Calculated properties

Within DFT (r2SCAN), triclinic Al5In2GeSb6 in P1, triclinic (close pair) is found to have a computed gap between filled and empty levels of 0.000 eV.
Pb substituting for Li in LiMnO2 in Fddd (1 in 8) was studied in DFT-PBEsol, where its computed gap between filled and empty levels equals 0.066 eV.
cubic BaSi2 was studied in TM, where its computed gap between filled and empty levels equals 0.049 eV.
Measurements on undoped SnPbS2 (Pnma) find an optical gap of 1.05 eV. Sb on the Sn site in rhombohedral SnPbS2 in R-3m, rhombohedral (1 in 7) was studied in hybrid DFT (HSE06), where its computed gap between filled and empty levels equals 0.000 eV and its computed widest gap near the Fermi level equals 0.221 eV.
Ge on the Zn site in stannite-type ZnCu2SiTe4 (1 in 4) was studied in r²SCAN+rVV10, where its computed gap between filled and empty levels equals 0.000 eV.
Within DFT (LDA), S on the N site in tetragonal Ga2MgGeN4 in I-42m, tetragonal (25% S) is found to have a computed gap between filled and empty levels of 0.000 eV.
Neutral antisite Sb on the Bi sublattice in tetragonal Ga2SbBi in P-4m2, tetragonal (32-atom cell) was studied in DFT-PBEsol, where its computed gap between filled and empty levels equals 0.000 eV.
Te substituting for P in BaSrAg2P2 in P-3m1 (1 in 8) was studied in DFT-PBEsol, where its computed gap between filled and empty levels equals 0.000 eV.
Si on the B site (site 4 of 4) in trigonal AlB2P3 in P3m1, trigonal (25% Si) was studied in WC, where its computed gap between filled and empty levels equals 0.000 eV.
Within hybrid DFT (HSE06), a neutral Cr interstitial in cubic CrK3H6 in Fm-3m, cubic (40-atom cell) is found to have a computed gap between filled and empty levels of 0.890 eV, a net spin moment of the cell of 18 μB and a largest spin moment on one atom of 3.184 μB.
A neutral Hf vacancy (site 2 of 2) in Hf2Zr2TiSe10 in P3m1 (45-atom cell) was studied in HSE06+D3(BJ), where its computed gap between filled and empty levels equals 0.000 eV.
Within WC, YSc4AlN6 in P2/m is found to have a computed gap between filled and empty levels of 0.073 eV.
Within optPBE-vdW, tetragonal SnHgCu2Te4 in I-42m, tetragonal is found to have a computed gap between filled and empty levels of 0.000 eV.
CrF5 in C2/c was studied in HSE03, where its computed gap between filled and empty levels equals 2.128 eV and its largest spin moment on one atom equals 0.884 μB.
Within HSEsol, F substituting for N in pyrite-type PdN2 in Pa-3 (1 in 32) is found to have a computed gap between filled and empty levels of 0.000 eV, a net spin moment of the cell of 2 μB and a largest spin moment on one atom of 0.760 μB.
Within hybrid DFT (HSE06), a neutral N vacancy defect in monoclinic Al4GaNAs4 in Cm, monoclinic (50-atom cell) is found to have a computed gap between filled and empty levels of 0.455 eV, a net spin moment of the cell of 1 μB and a largest spin moment on one atom of 0.050 μB.